{"compound": "Be2MgSe3", "space_group": "Cc, monoclinic", "method": "HSE", "computed E_g^dir [eV]": 3.84, "calculated density [g cm⁻³]": 3.90, "energy above the lowest-energy combination of other phases [meV/atom]": 52}
{"compound": "LiNO3", "space_group": "R-3c", "method": "r2SCANh", "high-frequency dielectric constant": 2.51, "min. optical phonon freq. (Γ point) [cm-1]": 138, "highest optical phonon frequency for q → 0 including the nonanalytic term [cm-1]": 1543}
{"compound": "AlIrY", "space_group": "Pnma, orthorhombic", "method": "the bands' velocities (r2SCAN, with PBEsol's spin-orbit correction)", "r2SCAN plasma frequency [eV]": 3.01}
{"compound": "CuZr4O2", "space_group": "Cmcm, orthorhombic", "method": "r²SCAN", "median-to-maximum ratio of the plasma frequencies along the three principal axes": 0.78, "total solar absorptance of a smooth, flat surface [%]": 43, "daylight transmittance at a film thickness of 200 nm [%]": 0.00, "−ε′/ε″ (555 nm)": 0.06, "reflectance at 555 nm [%]": 55, "variation of reflectance R with polarisation at 555 nm [points]": 1}
{"compound": "GaSm3S6", "space_group": "Cmc21, orthorhombic", "method": "r²SCAN", "hydrostatic piezoelectric coefficient d_h [pC/N]": 1.1, "algebraically smallest principal piezoelectric strain constant under a polar-axis field [pC/N]": -1.15, "highest piezoelectric charge constant in shear [pC/N]": 3.1, "largest squared coupling factor of the thickness-shear mode [%]": 0.3}
{"compound": "U2RhC2", "space_group": "I4/mmm", "method": "GGA-PBEsol", "fully quasi-harmonic average linear thermal expansivity at 300 K using the PBEsol functional [×10⁻⁶ K⁻¹]": 6.9, "fraction of the positive contribution to thermal expansion canceled by modes with negative Grüneisen parameters at 300 K (PBEsol) [%]": 1}
{"compound": "Ga2Mg2Te5", "space_group": "P-3m1, trigonal", "method": "HSE06+D3", "average lattice thermal conductivity without isotope scattering at 300 K from the Boltzmann transport equation using HSE06 [W m-1 K-1]": 3.25, "fraction of bulk lattice thermal conductivity retained at a grain size of 50 nm at 300 K (HSE06) [%]": 62}
{"compound": "NbMg2N3", "space_group": "P21/c, monoclinic", "method": "HSE", "computed band gap E_g [eV]": 2.31}